Within r²SCAN, Al4Ge (space group R-3m, rhombohedral) is found to have a Fermi velocity (RMS average) of 14.54 10⁵ m/s, a plasma frequency along the a axis of 10.87 eV, a plasma frequency ω_p along b of 10.87 eV and a plasma energy along the c direction of 10.78 eV. ZnAl4 (space group R-3m, rhombohedral) was studied in r²SCAN, where its Fermi velocity (RMS average) equals 14.30 10⁵ m/s, its plasma frequency along the a axis equals 10.68 eV, its plasma frequency ω_p along b equals 10.68 eV and its plasma energy along the c direction equals 10.48 eV. PtGe2 (space group Pnnm) was studied in r²SCAN, where its Fermi velocity (RMS average) equals 6.06 10⁵ m/s, its plasma frequency along the a axis equals 5.00 eV, its plasma frequency ω_p along b equals 3.91 eV and its plasma energy along the c direction equals 3.90 eV. Within r²SCAN, V3Zn2N (space group P4132, cubic) is found to have a Fermi velocity (RMS average) of 1.80 10⁵ m/s, a plasma frequency along the a axis of 1.44 eV, a plasma frequency ω_p along b of 1.44 eV and a plasma energy along the c direction of 1.44 eV. Within r²SCAN, PdP (space group P63/mmc) is found to have a Fermi velocity (RMS average) of 7.61 10⁵ m/s, a plasma frequency along the a axis of 5.63 eV, a plasma frequency ω_p along b of 5.63 eV and a plasma energy along the c direction of 7.60 eV. MgBeSi (space group P63/mmc, hexagonal) was studied in r²SCAN, where its Fermi velocity (RMS average) equals 7.11 10⁵ m/s, its plasma frequency along the a axis equals 2.71 eV, its plasma frequency ω_p along b equals 2.71 eV and its plasma energy along the c direction equals 4.14 eV. YMgSeS (space group Cmcm, orthorhombic) was studied in r²SCAN, where its Fermi velocity (RMS average) equals 5.62 10⁵ m/s, its plasma frequency along the a axis equals 3.04 eV, its plasma frequency ω_p along b equals 1.14 eV and its plasma energy along the c direction equals 4.78 eV. Cu4Zn3Ga (space group Im-3m, cubic) was studied in r²SCAN, where its Fermi velocity (RMS average) equals 12.93 10⁵ m/s, its plasma frequency along the a axis equals 8.49 eV, its plasma frequency ω_p along b equals 8.49 eV and its plasma energy along the c direction equals 8.49 eV. Within r²SCAN, TiTaN2 (space group P63/mmc, hexagonal) is found to have a Fermi velocity (RMS average) of 3.87 10⁵ m/s, a plasma frequency along the a axis of 3.91 eV, a plasma frequency ω_p along b of 3.91 eV and a plasma energy along the c direction of 4.85 eV. Within r²SCAN, Ti3S4 (space group P-3m1, trigonal) is found to have a Fermi velocity (RMS average) of 1.80 10⁵ m/s, a plasma frequency along the a axis of 2.15 eV, a plasma frequency ω_p along b of 2.15 eV, a plasma energy along the c direction of 2.22 eV and a mean in-plane plasma energy ħω_p from r²SCAN of 2.15 eV. LuHfB4 (space group P6/mmm, hexagonal) was studied in r²SCAN, where its Fermi velocity (RMS average) equals 8.18 10⁵ m/s. Au3Hg (space group P63/mmc, hexagonal) was studied in r²SCAN, where its Fermi velocity (RMS average) equals 12.44 10⁵ m/s, its plasma frequency along the a axis equals 7.36 eV, its plasma frequency ω_p along b equals 7.36 eV and its plasma energy along the c direction equals 8.87 eV.